HSE06 gives Sc-site Pt in ordered Sc0.125Al0.875N (Cm, No. 8) (atomically ordered alloy) a distance from the Pt atom to its nearest neighbour, N (charge -3) of 2.07 Å and a displacement of the Pt atom from the lattice site (charge -3) of 0.62 Å.
r²SCAN+rVV10 gives the Pbcn-HfO2 (011) surface (at a water chemical potential of -1.5 eV relative to the isolated molecule at 0 K, lowest termination found) (remark: not checked against measurements) a water coverage of 5.3 H2O per nm².
PBEsol predicts that the close-packed A-type ledge, whose riser is a square microfacet, on the (111) face (titanium termination) of titanium nitride (Fm-3m, No. 225) (vicinal (335), terrace width = 9.5 Å, step height = 1 layer, unreconstructed, minimum-energy edge termination (PBEsol, midpoint μ), CN_min = 3 (N), N excess vs bulk + terraces = 1.3 atoms/period) (remark: the same calculation in r2SCAN+rVV10 missed its lab check; the unreconstructed terrace may be unstable against steps) has a step formation energy per period (chemical potentials midway between the pure elements' limits) of -623 meV, a step formation energy per length (chemical potentials midway between the pure elements' limits) of -209.1 meV/Å, a step formation energy per period (Ti-rich, at pure Ti's chemical potential) of 1969 meV and a step formation energy per period (N-rich, at pure N's chemical potential) of -3214 meV.
PBEsol ΔSCF on r²SCAN+rVV10 geometries predicts that a C atom (in C6H7N; bonded to H and 2 C; one of 5 alike) of reacted aniline (bonded to the surface, from which H2S came loose) on zinc-blende ZnS(110) at 1 ML H2S (one per top Zn), a third of it split into SH and H (surface coverage 0.82 nm⁻²) (remark: not checked against measurements; the surface is metastable, as it has a lower form; other products may be lower) has a core-level C 1s binding-energy shift (relative to C bonded to H and 2 C in gaseous aniline, a mean over 5 such atoms) of -0.57 eV.
HSE06 gives Al-site Be neighboring Al-site Be in cubic aluminum arsenide (most favourable atomic arrangement for each defect charge) (remark: not checked against measurements) a transition level above valence band (0/-1) of 0.33 eV, a pressure coefficient of the transition level's height above the valence band (0/-1) of -48 meV/GPa and a pressure coefficient of the transition level's depth below the conduction band (0/-1) of 27 meV/GPa.
HSE06 gives Mg on Al's site next to Si on Al's site in alpha-Al2O3 (R-3c) (charge -1, spin 1/2, about C1 symmetry, nucleus: O with 3 Al at 1.79 to 1.92 Å, 2.35 Å from the atom with the most spin) (remark: this charge is never the stable one) an isotropic ¹⁷O hyperfine coupling a of -108 MHz, an axial ¹⁷O hyperfine coupling b (A∥ = a + 2b) of -13.3 MHz, a quadrupole coupling eQVzz/h of ¹⁷O of 2.60 MHz, a field-gradient asymmetry η of 0.77, a net spin on the atom (in its Voronoi cell) of 0.097 electrons and a net s spin on the atom (in its PAW sphere) of 0.012 electrons.
r²SCAN predicts that an O atom (bonded to 1 In and 2 Zn; 3.04 Å from the defect) at an O vacancy (charge +2; the missing O was bonded to 1 In and 2 Zn; nearest metals Zn at 2.0 Å, Zn at 2.1 Å, In at 2.2 Å, Zn at 3.4 Å and Zn at 3.6 Å) in indium zinc oxide (amorphous, 1 In per 1 Zn) (remark: not checked against measurements; a learned potential made the glass; without the cell's charged background, about 0.2 eV higher per unit of positive charge; with the core hole its sign may differ) has an initial-state O 1s binding-energy shift (relative to its element's mean in the defect-free film) of 0.15 eV and an initial-state O 1s binding-energy shift (relative to the same atom without the defect) of 0.19 eV.
optB88-vdW//rev-vdW-DF2 predicts that HF adsorbed on Al/Cu-terminated θ-CuAl2(101) (remark: the same calculation in rev-vdW-DF2 missed its lab check on binding energies) has a harmonic free energy of adsorption at 10 Pa (200 °C) of 0.67 eV, a harmonic free energy of adsorption at 10 Pa (300 °C) of 0.87 eV and a harmonic free energy of adsorption at 10 Pa (400 °C) of 1.06 eV.
r²SCAN+rVV10 predicts that the ligand transfer F* + NbCl5 → Cl* + NbFCl4, which hands Cl to a top Zr atom (originally bonded to 5 F and 3 O) on fluorinated monoclinic ZrO2(-111), with 18.0 F per nm² (1.33 nm² cell) (remark: the starting site has a lower form; the surface is metastable, as it has a lower form) has a zero-point correction to the activation barrier (from the adsorbed state) of 0.00 eV, a zero-point correction to the transition-state energy (relative to the separated reactants) of 0.02 eV and a zero-point correction to the adsorption energy before reaction of 0.02 eV.
LAK on r²SCAN geometries gives Be-doped 3C-SiC (F-43m, 7.6×10²⁰ cm⁻³, 1.56% of Si sites substituted) (regular array of uncharged dopant atoms, r2SCAN-optimized cell of the undoped host, site point group 3m, spin-orbit effects omitted) (remark: not checked against measurements; another form is close in energy, and other methods may prefer it) a Fermi level below the valence band edge of 0.048 eV and a Fermi level below the conduction band edge of 2.165 eV.
RPBE ΔSCF on r²SCAN+rVV10 geometries gives a C atom (bonded to 2 H and C, and to 2 Ru of the surface) of intact adsorbed C2H2 on Ru(0001)-(1×1)-H with H in all fcc hollows (surface coverage 0.99 nm⁻²) (remark: at best metastable, as a reacted form is lower; a bond of the surface opens) a core-level C 1s binding energy (from the Fermi level, calibrated to one measured line) of 283.96 eV.
r²SCAN molecular dynamics gives the recoil ejection of Si from the surface of bare NiSi(010), in the setting Pnma, whose b is the shortest axis (kick 25° from the outward normal at a random open azimuth to the Si atom, which has 4 Si-Ni and 1 Si-Si bonds to the surface and lies 0.01 Å below the highest atom, 1.13 nm² cell at 0 K, one trajectory after a recoil of 9.137 eV) a kinetic energy of the Si along the normal (at 8.03 fs) of 7.05 eV, a kinetic energy of the Si along the normal (at 15.21 fs) of 6.28 eV, a kinetic energy of the Si along the normal (at 22.84 fs) of 5.25 eV, a kinetic energy of the Si along the normal (at 31.05 fs) of 4.03 eV, a kinetic energy of the Si along the normal (at 41.58 fs) of 2.79 eV and a kinetic energy of the Si along the normal (at 54.81 fs) of 1.82 eV.
r²SCAN gives Al-site Y neighboring H at an interstitial site in w-aluminum nitride (charge +1, Cs symmetry, local vibrational mode: the highest of 4, mainly a stretch of N-H) an isotope shift of the harmonic wavenumber (D in place of the defect's H) of -904.8 cm-1, a harmonic H/D wavenumber ratio (D in place of the defect's H) of 1.370 and an isotope shift of the harmonic wavenumber (¹⁵N in place of ¹⁴N at an N 1.02 Å from the defect's H) of -6.9 cm-1.
DD-PBE0 on HSE06 geometries predicts that a substitutional Li atom in carbon (Fd-3m, No. 227) (charge -1, spin 1, about Cs symmetry, nucleus: C with 3 C at 1.47 to 1.50 Å and 1 Li at 1.71 Å, 2.84 Å from the atom with the most spin) has an isotropic ¹³C hyperfine coupling a of 29.1 MHz, an axial ¹³C hyperfine coupling b (A∥ = a + 2b) of 15.5 MHz and a net spin on the atom (in its Voronoi cell) of 0.246 electrons.
HSE06 ΔSCF on r²SCAN+rVV10 geometries gives a C atom (bonded to 3 H and Si; one of 3 alike) of intact adsorbed SiMe3Cl on clean p(2×2)-reconstructed Si0.5Ge0.5(100) surface with asymmetric dimers (surface coverage 0.82 nm⁻²) (remark: not checked against measurements; one random arrangement of the alloy; at best metastable, as a reacted form is lower) a core-level C 1s binding-energy shift (relative to C bonded to 3 H and Si in gaseous SiMe3Cl) of -0.46 eV.
r²SCAN with a full core hole predicts that an O atom (neighbours Ga at 1.88 Å (which has 4 O), Zn at 2.01 Å (4 O), Zn at 2.03 Å (4 O), Zn at 2.03 Å (4 O)) in amorphous Ga-Zn oxide (Ga:Zn = 2:1) (defect-free, quenched sample 4, 1 eV broadening, energy scale calibrated to ZnO's measured peak) (remark: such values missed their lab check; a learned potential made the glass) has an onset of the O K-edge absorption (where the cross-section reaches 0.25 Mb) of 532.98 eV, a centroid of the O K-edge absorption (over 528 to 548 eV) of 538.37 eV, a peak energy of the O K-edge absorption (1st of 3 peaks) of 534.9 eV, a peak energy of the O K-edge absorption (2nd of 3 peaks) of 538.5 eV and a peak energy of the O K-edge absorption (3rd of 3 peaks) of 544.2 eV.